Computed values

Within AMSET (on r2SCAN's bands), PdPS (Pbcn) is found to have a mobility of electrons in the photodiode of 118.6 cm²/(V s) and a mobility of holes in the photodiode of 10.4 cm²/(V s).

Within r2SCANh, InSi2P (Pmn21) is found to have a net magnetic moment of 0.00 μB/atom.

Within r²SCAN, In6S7 (P21/m) is found to have a lattice thermal conductivity along a at 300 K by the Boltzmann equation in r2SCAN of 0.56 W/(m K), a lattice thermal conductivity along b at 300 K by the Boltzmann equation in r2SCAN of 1.03 W/(m K), a lattice thermal conductivity along c at 300 K by the Boltzmann equation in r2SCAN of 0.44 W/(m K), a free path beyond which half of the heat is carried at 300 K by the Boltzmann equation in r2SCAN of 2.9 nm, a mean lattice thermal conductivity with one isotope of each element at 300 K by the Boltzmann equation in r2SCAN of 0.68 W/(m K) and a share of the heat-carrying phonons' scattering that is by four-phonon collisions at 300 K by the Boltzmann equation in r2SCAN of 17.0 %.

Within r2SCAN+rVV10, ZnRh2Te4 (Fd-3m) is found to have a bulk modulus of 79 GPa.

MgSi2H2Br2 (R-3m) (temperature: 300, mass of: Si, mass: 118.7) was studied in Boltzmann equation in r2SCAN+rVV10, with Si's mass set to 118.7, where its mean lattice thermal conductivity at 300 K by the Boltzmann equation in r2SCAN, with one element's mass changed equals 3.94 W/(m K), its lattice thermal conductivity in its best direction at 300 K by the Boltzmann equation in r2SCAN, with one element's mass changed equals 5.41 W/(m K), its mean lattice thermal conductivity with one isotope of each element at 300 K by the Boltzmann equation in r2SCAN, with one element's mass changed equals 3.99 W/(m K), its mean width of the phonons, as a share of their frequency, at 300 K by the Boltzmann equation in r2SCAN, with one element's mass changed equals 4.40 %, its share of the lattice thermal conductivity that is tunnelling between modes at 300 K by the Boltzmann equation in r2SCAN, with one element's mass changed equals 8.00 % and its share of the heat-carrying phonons' scattering that is by four-phonon collisions at 300 K by the Boltzmann equation in r2SCAN, with one element's mass changed equals 16.0 %.

The (10-13) surface of SrCu2Al (P63/mmc) was studied in PBEsol, where its work function equals 3.35 eV.

RbNaMgCl4 (Pnma) (temperature: 300) was studied in Boltzmann equation in PET-MAD, on a structure that the potential relaxed and DFT didn't, where its share of the lattice thermal conductivity that is tunnelling between modes at 300 K by the Boltzmann equation in a learned potential equals 30.81 %, its share of the heat-carrying phonons' scattering that is by four-phonon collisions at 300 K by the Boltzmann equation in a learned potential equals 14.5 %, its free path beyond which half of the heat is carried at 300 K by the Boltzmann equation in a learned potential equals 9.9 nm, its lattice thermal conductivity along a at 300 K by the Boltzmann equation in a learned potential equals 0.55 W/(m K), its lattice thermal conductivity along b at 300 K by the Boltzmann equation in a learned potential equals 0.55 W/(m K) and its lattice thermal conductivity along c at 300 K by the Boltzmann equation in a learned potential equals 0.71 W/(m K).

Sc2SiS (R-3m) was studied in r²SCAN, where its volume equals 19.2 Å³/atom.

TiNb2O3 (P4/mmm) was studied in Meep, on r2SCAN+U, where its wire grid's extinction ratio at 365 nm equals 21.3 dB and its wire grid's transmittance at 365 nm equals 64 %.

Within PBEsol, from the optical spectrum, Sr3Ca2ZrIr (P4/nmm) (wavelength: 633, thickness: 10) is found to have a plasma energy of the free electrons of 1.85 eV.

half-Heusler HfCoBi (F-43m) was studied in r²SCAN, where its shear modulus equals 73 GPa and its Young's modulus equals 186 GPa.

kesterite Cu2ZnGeSe4 (temperature: 300) was studied in Boltzmann equation in r2SCAN, where its mean lattice thermal conductivity in r2SCAN at 300 K equals 6.4 W/(m K), its lattice thermal conductivity in its worst direction at 300 K by the Boltzmann equation in r2SCAN equals 6.38 W/(m K), its ratio of the best direction's lattice thermal conductivity to the worst's at 300 K by the Boltzmann equation in r2SCAN equals 1.01, its mean width of the phonons, as a share of their frequency, at 300 K by the Boltzmann equation in r2SCAN equals 2.18 % and its share of the lattice thermal conductivity that is tunnelling between modes at 300 K by the Boltzmann equation in r2SCAN equals 2.02 %. Experimentally, Cu2ZnGeSe4 (phase not stated) has a thermal conductivity of 3.21 W/(m K) (300 K).

CaSnO3 (Pnma) (temperature: 300) was studied in Boltzmann equation in PET-MAD, on a structure that the potential relaxed and DFT didn't, where its share of the lattice thermal conductivity that is tunnelling between modes at 300 K by the Boltzmann equation in a learned potential equals 7.25 %, its share of the heat-carrying phonons' scattering that is by four-phonon collisions at 300 K by the Boltzmann equation in a learned potential equals 10.2 %, its free path beyond which half of the heat is carried at 300 K by the Boltzmann equation in a learned potential equals 25.6 nm, its lattice thermal conductivity along a at 300 K by the Boltzmann equation in a learned potential equals 5.98 W/(m K), its lattice thermal conductivity along b at 300 K by the Boltzmann equation in a learned potential equals 7.10 W/(m K) and its lattice thermal conductivity along c at 300 K by the Boltzmann equation in a learned potential equals 7.61 W/(m K). Experimentally, it has a thermal conductivity of 0.0327 W/(cm K) (318.7 K, specimen density 5.08 g/cm3, 0.57% water absorption) and a thermal conductivity of 0.0327 W/(cm K) (ceramic, 318.7 K, sample density 5.08 g/cm3, water absorption 0.57%, longitudinal heat flow).

ScAsSe3 (P63/m) was studied in HSE06, where its calculated least direct gap equals 1.83 eV.

Within r²SCAN, zinc-blende GaN (F-43m) is found to have an electronic permittivity of 5.50, a lowest optical vibration at Γ of 546 cm⁻¹, a highest vibration at Γ, with the longitudinal shift of 734 cm⁻¹ and a mean frequency of the polar vibrations of 546 cm⁻¹. In the lab, GaN (F-43m) shows an electronic permittivity of 5.3 (zincblende, 300 K).

PbAs2Te4 (C2/m) was studied in the RPA on the rivals' mixture (on r2SCAN's orbitals), where its energy above the rivals' mixture by the RPA equals 56 meV per atom.

Within r²SCAN, monoclinic double perovskite Sr2DyTaO6 is found to have a bulk modulus of 152 GPa.

V6Si2O13 (P-1) was studied in r2SCAN+U (remark: the magnetic order is undecided), where its largest atomic moment equals 1.48 μB and its magnetisation equals 0.00 T.

Within HSE06, AgGa2Si2AsP4 (C2) is found to have a calculated least direct gap of 1.34 eV and a calculated band gap with spin-orbit coupling of 1.25 eV.

Within r²SCAN, Ca3BSb (Pm-3m) is found to have a density of 3.09 g/cm³, an energy above competing phases of 416 meV/atom, a cohesive energy of 3.34 eV/atom and a states at Fermi level of 0.41 per eV per atom.

Within r²SCAN, Ba5Nb2O9 (P63/mmc) is found to have a net magnetic moment of 0.00 μB/atom.

Within r2SCAN+rVV10, MoTc2 (P-3m1) is found to have a bulk modulus of 305 GPa.

The (110) surface plane of LaAcO2Te (I4mm) was studied in r2SCAN+rVV10, where its surface energy equals 1.24 J/m2.

Within r2SCANh, Ti2PoO6 (C2) is found to have a volume of 12.5 Å³/atom.

CsCdP (Cmce) was studied in r2SCAN+rVV10, where its density equals 4.53 g/cm³, its energy above competing phases equals 48 meV/atom and its cohesive energy equals 2.33 eV/atom.

Within r²SCAN, the (0001) surface plane of Co3Be4B2 (P-62m) (non-spin-polarized) is found to have a surface energy of 2.20 J/m2.

Cs3RbSnO4 (P21/c) was studied in HSE06, where its calculated band gap equals 3.93 eV.

The (211) surface plane of Ba2AlNbO6 (Fm-3m) was studied in r²SCAN, where its surface energy equals 1.19 J/m2.

Ti2InC (P63/mmc) (spin-orbit: if heavy) was studied in r²SCAN, where its resistivity at 300 K of a square wire 8 nm wide in r2SCAN, with any correction for spin-orbit coupling equals 18.4 μΩ cm.

The (110) surface plane of NaPtRhO4 (Imma) was studied in r²SCAN (remark: may be polar), where its surface energy equals 1.43 J/m2.

Within r²SCAN, HfZrO4 (P21) is found to have a density of 8.20 g/cm³, an energy above competing phases of 19 meV/atom and a cohesive energy of 7.66 eV/atom.

Within r2SCAN+rVV10, ordered Ge1.5Si0.5Te3 (R-3) is found to have a lattice thermal conductivity along a at 300 K by the Boltzmann equation in r2SCAN of 1.02 W/(m K), a lattice thermal conductivity along b at 300 K by the Boltzmann equation in r2SCAN of 1.02 W/(m K), a lattice thermal conductivity along c at 300 K by the Boltzmann equation in r2SCAN of 0.54 W/(m K), a free path beyond which half of the heat is carried at 300 K by the Boltzmann equation in r2SCAN of 68.6 nm, a mean lattice thermal conductivity with one isotope of each element at 300 K by the Boltzmann equation in r2SCAN of 0.86 W/(m K) and a share of the heat-carrying phonons' scattering that is by four-phonon collisions at 300 K by the Boltzmann equation in r2SCAN of 7.0 %.